Simulation summary

ZrPd2Zn3 (P4mm), in the TiPd2Zn3 lattice by MACE-MPA-0 (machine-learned potential) (remark: without LO-TO splitting) => ω_max(Γ) 203 cm⁻¹
ZnSc2SnN4 (I-4), in the ZnAl2SnN4 lattice by r²SCAN+D3(BJ) (remark: without LO-TO splitting) => ω_max(Γ) 774 cm⁻¹